Crystal	Space group	System	Theory	Remark	Result
Ga<sub>4</sub>Cu<sub>2</sub>Fe	I4/mmm, No. 139	same cell size and shape as FeCu<sub>2</sub>Al<sub>4</sub>	HSE06	-	calculated bandgap 0.0 eV
Ta<sub>6</sub>BSi<sub>2</sub>	P-62m, No. 189	-	r2SCAN	-	mean atomic volume 15 A^3/atom
CdCa<sub>2</sub>Te<sub>3</sub>	P-3m1, No. 164	-	r2SCAN	-	calculated minimum direct energy gap 2.051 eV
AuYOSe	P4/nmm, No. 129	-	MACE-MPA-0 (machine-learned potential)	without LO-TO splitting	highest optical phonon frequency at Γ 441 cm⁻¹